Calculated properties

r2SCAN-L gives Cu<sub>12</sub>Si<sub>3</sub>S<sub>8</sub> (Fm-3m) (element: Si) a site-averaged absolute isotropic shielding of ²⁹Si of 487 ppm and a spread of ²⁹Si σ<sub>iso</sub> over crystallographic sites of 293 ppm.